According to DFT-PBEsol, BaAgS2 [#63] has a density of states within about 0.4 eV of the Fermi level of 0.368 states/eV per atom.